First-principles data

Formula, Space group, Theory, Theoretical band gap [eV]
HgMg3S2Se4Zn2, #1, GW (G₀W₀@r2SCAN), 2.8